DFT results

formula & space group & case & functional & remark & result \\
\hline
amorphous oxide of In and Ga in the atomic ratio 2:1 & - & In atom (neighbours O at 2.06, 2.11, 2.15, 2.37 and 2.57 Å; H at 1.85 Å; nearest metal Ga at 3.28 Å; 1.85 Å from the defect) at interstitial H (charge -1; as H on metal; nearest metals In at 1.9 Å, In at 1.9 Å, Ga at 2.6 Å, In at 3.2 Å and Ga at 3.3 Å) & DFT-r2SCAN & such values missed their lab check, which had only other elements; a learned potential made the glass; usually not the lowest form at this charge; includes a lasting rearrangement of the glass & QCC C_Q for In-115 282 MHz; quadrupolar asymmetry parameter η$_{Q}$ 0.73 \\
polar orthorhombic hafnium oxide & Pca2$_{1}$ & O monovacancy paired with an Y dopant on a Hf site (VO–YHf), charge +2, spin 1/2, on the O site with 3 Hf at a mean 2.10 Å, about C1 symmetry, nucleus: Hf with 7 O at 2.01 to 2.25 Å, 3.09 Å from the atom with the most spin & DD-PBE0 on HSE06 geometries & the electron may be partly the host's own; the isotropic part lacks core polarization & isotropic hyperfine coupling constant of ¹⁷⁷Hf -6.29 MHz; ¹⁷⁷Hf anisotropic hyperfine parameter b (A∥ = a + 2b) -0.17 MHz \\